First-principles data

| compound | case | method | remark | ²H QCC (C_Q) [MHz] | η (EFG) |
|---|---|---|---|---|---|
| amorphous In-Ga-Zn oxide (In:Ga:Zn = 2:2:1) | H atom (neighbours In at 1.82 Å (which has 5 O), In at 2.06 Å (5 O); nearest O at 2.54 and 2.63 Å) at interstitial H (charge -1; as H on metal; nearest metals In at 1.8 Å, In at 2.1 Å, Ga at 3.3 Å, Zn at 3.4 Å and In at 3.6 Å) | LAK on r2SCAN geometries | such values missed their lab check, which had only other elements; a learned potential made the glass; usually not the lowest form at this charge | 0.050 | 0.48 |